Within r²SCAN+rVV10, rutile-structured TiO₂ with Ti-site co-substitution of 1 Al and 1 V per 8-f.u. supercell (lowest-energy arrangement identified, zero stress, space group P1, ideal rutile cell setting with a ≤ b) (remark: not checked against measurements; the cell is polar, so this may be a frozen ferroelectric's response; undoped rutile TiO2 comes out much too soft; includes local shifts around the defects) is found to have an ionic polarization from formal charges of 11.9 μC/cm².

Within r²SCAN, sulfur interstitial migration in HfO₂ in Pca2₁ (path: the lowest for long-range travel along one line, charge +2) (remark: a rival form or path lies close; not checked against measurements) is found to have a migration volume (positive if pressure raises the barrier) of 4.1 Å³, a slope of the migration barrier with tensile biaxial strain in the (001) plane of -160 meV/% and a slope of the migration barrier with tensile strain under uniaxial stress along [100] of -122 meV/%.

A C atom (in C2H6ClSi; bonded to 3 H and Si; one of 2 alike) of reacted SiMe2Cl2 (split into C2H6ClSi (on Rh) and Cl (on Rh)) on pristine rhodium (111) substrate (adsorbate coverage of 1.01 per nm²) was studied in RPBE ΔSCF on r²SCAN+rVV10 geometries (remark: its lab check passed, but had no case like this; other products may be lower), where its core-level C 1s binding energy (from the Fermi level, calibrated to one measured line) equals 283.60 eV.

A vacancy of P in zinc-blende GaP in F-43m (charge +2, spin 1/2, about C3v symmetry, nucleus: P with 4 Ga at 2.35 to 2.37 Å, 5.77 Å from the atom with the most spin, mean of 6 alike) was studied in PBEsol on HSE06 geometries (remark: this charge is never the stable one), where its net spin on the atom (in its Voronoi cell) equals 0.004 electrons.

Within HSE06, substitutional tantalum on the silicon site (TaSi) in β-Si₃N₄ in P6₃/m (charge 0, spin 1/2, about Cs symmetry, nucleus: Si with 4 N at 1.69 to 1.74 Å, 3.04 Å from the atom with the most spin, mean of 2 alike) is found to have a net spin on the atom (in its Voronoi cell) of 0.012 electrons, a net s spin on the atom (in its PAW sphere) of 0.005 electrons, a net p spin on the atom (in its PAW sphere) of 0.007 electrons and a net d spin on the atom (in its PAW sphere) of 0.001 electrons.

a threefold-coordinated Ga with a dangling bond, bonded to two As and one O, near the interface of Al₂O₃ on the Ga-terminated GaAs(001) surface (0.8 Å into the GaAs from interface 1, the upper cation-terminated (001) face of GaAs against Al2O3, total charge 0, reaction: Ga• + H2 → Ga-H + H) was studied in r²SCAN + harmonic transition-state theory (remark: one path at one site in one model; the released atom ends up bonded, not free; the H2 is bound to the site; only H's modes are counted; no tunnelling; not checked against measurements), where its kinetic isotope effect on the forward rate, hydrogen over deuterium (at 125 °C) equals 4.3, its kinetic isotope effect on the forward rate, hydrogen over deuterium (at 400 °C) equals 2.6, its kinetic isotope effect on the reverse rate, hydrogen over deuterium (at 125 °C) equals 2.2 and its kinetic isotope effect on the reverse rate, hydrogen over deuterium (at 400 °C) equals 1.7.

An Al atom (bonded to 2 C and Cl, and to Co of the surface) of intact adsorbed AlMe2Cl on CoSi₂(111) (bare, Si-Co-Si termination) (adsorbate coverage of 0.91 per nm²) was studied in RPBE ΔSCF on r²SCAN+rVV10 geometries (remark: not checked against measurements; at best metastable, as a reacted form is lower), where its core-level Al 2p3/2 binding-energy shift (relative to Al bonded to 2 C and Cl in gaseous AlMe2Cl, after adding the adsorbate-free surface's work function) equals -2.75 eV.

Within HSE06 (partly with r²SCAN force constants) + T-matrix and Boltzmann transport, substitutional iron on the tin site (FeSn) in rutile SnO₂ in P4₂/mnm (q = +1, S = 3/2, n_def = 1×10²⁰ cm⁻³, without phonon–carrier scattering, orientational average) (remark: the same calculation in r2SCAN missed its lab check on dopants that give free carriers; the defect's scattering is probably a little low; leaves out scattering by the defect's spin or reorientation; the change in the bonds probably reaches beyond the atoms calculated) is found to have a lattice thermal conductivity at 300 K (free paths limited by boundaries to 20 nm) of 10.6 W/(m K), a lattice thermal conductivity at 300 K (free paths limited by boundaries to 100 nm) of 19.0 W/(m K) and a lattice thermal conductivity at 300 K (free paths limited by boundaries to 1000 nm) of 29.7 W/(m K).

the gas-phase dissociative electron attachment e⁻ + Bi(vinyl)3 → Bi(vinyl)2⁻ + C2H3 was studied in ωB97M-V//ωB97X-D3(BJ) (remark: not checked against measurements), where its thermochemical threshold energy at 0 K equals 1.16 eV.

The ligand transfer F* + SiHCl(CH3)2 → Cl* + SiHF(CH3)2, which hands Cl to a top Ga atom (originally bonded to 3 F and 2 O) on (010) surface of fluorinated β-Ga₂O₃, 11.6 F atoms/nm² (1.37 nm² surface cell) was studied in r²SCAN+rVV10 (remark: the ligand ends on another atom; the surface is metastable, as it has a lower form), where its zero-point correction to the reaction energy (from the separated reactants to the separated products) equals 0.00 eV.

IrF2 adsorbed on Ir(211) precovered with 3.7 N per nm² (1.09 nm² cell) was studied in RPBE//rev-vdW-DF2 (remark: the same calculation in rev-vdW-DF2 missed its lab check on clean surfaces; an adsorbed state may be short-lived), where its formation energy (against Ir(s), HF(g) and H2(g)) equals 0.96 eV and its change in adsorption energy from the clean surface (positive if weaker) equals 0.33 eV.

Within PBEsol on HSE06 geometries, the carbon-vacancy pair (CO–VO) in HfZrO₄ in Pc (polar orthorhombic phase, Hf and Zr in alternate (001) planes, charge +3, spin 1/2, on the O site with 1 Hf and 2 Zr at a mean 2.11 Å and the O site with 2 Hf and 1 Zr at a mean 2.11 Å, about C1 symmetry, nucleus: Zr with 6 O at 2.04 to 2.28 Å and 1 C at 2.27 Å, 2.27 Å from the atom with the most spin) (remark: the isotropic part lacks core polarization) is found to have an axial ⁹¹Zr hyperfine coupling b (A∥ = a + 2b) of -7.34 MHz.

Within r²SCAN-D4/SMD//B3LYP-D4, aqueous-phase scission of the germanium–silicon bond in Ge(SiH₃)(OH)₂-SiH₃ (a molecular model for SiGe) by H₃PO₄ (extra explicit H2O: 3, etchant: 1 mol/L, pathway: direct, no adduct) (remark: this method missed its lab check; no saddle was found, so a constrained structure stands in for it) is found to have a Gibbs energy of the first transition state relative to the separated reactants (Ge-O forms, Ge-Si breaks and H transfer, 25 °C) of 146.5 kJ/mol.

Within optB88-vdW//PBE0-D3(BJ), the gas-phase reaction Al(dmap)(CH3)2 → Al(CH3)2 + dmap (dmap: 1-dimethylamino-2-propoxide) (remark: not checked against measurements) is found to have a reaction enthalpy at 298 K of 509.7 kJ/mol.

Within LDA, t-phase HfO₂ (space group P42/nmc) with 3.12 cation% Ca and 6.25 cation% Nb (fully relaxed Hf₂₉Nb₂CaO₆₄ supercell, one special quasi-random structure) (remark: not checked against measurements; the tetragonal cell is distorted, and is tetragonal only on average) is found to have a shortest edge of the pseudocubic cell of 5.029 Å, a middle edge of the pseudocubic cell of 5.037 Å and a longest edge of the pseudocubic cell of 5.082 Å.

Within PBEsol ΔSCF on r²SCAN+rVV10 geometries, an O atom (in C5HF6O2; bonded to C, and to Zr of the surface; one of 2 alike) of reacted hexafluoroacetylacetone (enol) (split into C5HF6O2 (on Zr) and H (on O)) on bare (1̄11) surface of monoclinic ZrO₂ (adsorbate coverage of 0.75 per nm²) (remark: its lab check passed, but had no case like this; other products may be lower) is found to have a core-level O 1s binding energy (from the vacuum level of the adsorbate-free surface, calibrated to one measured line) of 537.45 eV and a core-level O 1s binding-energy shift (relative to the substrate's own line) of 2.11 eV.